spinel MnCr2O4 | r2SCAN meta-GGA | free path beyond which half of the heat is carried at 300 K by the Boltzmann equation in r2SCAN 134.6 nm | share of the heat-carrying phonons' scattering that is by four-phonon collisions at 300 K by the Boltzmann equation in r2SCAN 7.0 %